[HSE06 + Boltzmann transport with a constant mean free path] B33 ZrNi (space group Cmcm), r2SCAN structure, axes a < c < b (remark: the same calculation in r2SCAN missed its lab check; the lattice has imaginary phonons at 295 K in one or more functionals; a component's sign depends on the scattering that is assumed): 295 K ordinary Hall coeff. (low field, B along a, − for electrons, + for holes) = -1.74 ×10⁻¹⁰ m³/C, weak-field ordinary Hall coefficient at 295 K with the magnetic field along the b axis = 0.202 ×10⁻¹⁰ m³/C, ordinary part of the weak-field Hall coefficient at 295 K for H//c (RH < 0 if electron-like) = -2.55 ×10⁻¹⁰ m³/C, low-field ordinary Hall constant at 295 K, averaged over field directions (positive if hole-like) = -1.36 ×10⁻¹⁰ m³/C
[r2SCAN+rVV10] a free-standing (010) film of 8 cation layers cut from polar orthorhombic (Pca21) ZrO2, polar axis c, with 2 H2O taken up on each face per 27 Å² cell (remark: not checked against measurements): cation layer 1–2 spacing change vs. bulk (layer 1 at surface, avg. of both sides) = -1.5 %, cation layer 2–3 spacing change vs. bulk (layer 1 at surface, avg. of both sides) = 0.1 %, cation layer 3–4 spacing change vs. bulk (layer 1 at surface, avg. of both sides) = -0.1 %, cation layer 4–5 spacing change vs. bulk (layer 1 at surface, avg. of both sides) = 0.1 %
[ωB97M-V//ωB97X-D3(BJ)] gaseous Ni(EtCp), name: (ethylcyclopentadienyl)nickel (remark: not checked against measurements; a ground state's spin is unsure): adiabatic electron affinity (AEA) = 0.59 eV, vertical detachment energy of the anion = 0.79 eV
[RPBE] isolated Ru(ads) on biaxially strained Mo(110) (ε = −3%, compressive) (remark: not checked against measurements): Ed (hopping, easiest direction) = 0.716 eV
[HSE06 on r2SCAN geometries] amorphous Ga-Zn oxide (Ga:Zn = 1:5), O atom (bonded to 4 Zn; 3.52 Å from the defect) at an O vacancy (charge 0; the missing O was bonded to 4 Zn; nearest metals Zn at 1.6 Å, Zn at 1.7 Å, Zn at 1.7 Å, Zn at 1.9 Å and Zn at 3.7 Å) (remark: such values missed their lab check; a learned potential made the glass): ¹⁷O quadrupole coupling constant (C_Q) = -3.24 MHz
[r2SCAN+rVV10] B2H6/α-Al2O3(0001) (clean surface), undissociated, 0.73 molecules/nm² (remark: not checked against measurements): electronic adsorption energy ΔE_ads, exothermic negative = -0.66 eV
[r2SCAN on r2SCAN+rVV10 geometries] a-SiO2 functionalized with OH at 4.1 groups/nm², surface O atom (bonded to Si, and to Si of the adsorbate; 0.3 Å below the adsorbate-free surface's top heavy atom; one of 2 alike) beside the adsorbed product of the step O-H* + O-SiH2I* → (O)2SiH2* + HI (earlier: SiH2I2 binds at O-H and loses I as HI), coverage 0.69 × 10¹⁴ cm⁻² (remark: one small patch, and a learned potential made the glass; the surface is metastable, as it has a lower form; the product may have lower forms): Bader atomic charge q(O) in the electronic ground state = -1.62 e, q_Bader(O) with the core hole (hole charge included) = -0.90 e, spread of initial-state O 1s binding-energy shifts over like sites (maximum minus minimum) = 0.16 eV
[a mean-field microkinetic model on r2SCAN+rVV10//rev-vdW-DF2 (worse than guessing on published processes)] thermal ALD process for WSi2 with W(CH3)6 as the first precursor and Si2H6 as the second reactant on Si-terminated tetragonal WSi2(112), doses: 10 Pa for 2 s then 100 Pa for 10 s, with 5 s purges (remark: this model missed its lab check; growth from the precursor alone may be false; the model has no sink for the precursor's carbon, so any that stays limits growth; saturation is unsure, as dense layers rebuild the surface; self-limited growth, with solid SiC favoured; the precursor alone deposits more if its residues can form a compound; growth that counts as self-limited may still rise with the dose): net per-cycle Si growth at 300 °C = 4.3 atoms/nm², net per-cycle W growth at 300 °C = 2.1 atoms/nm², net per-cycle Si growth at 400 °C = 11 atoms/nm², net per-cycle W growth at 400 °C = 5.5 atoms/nm²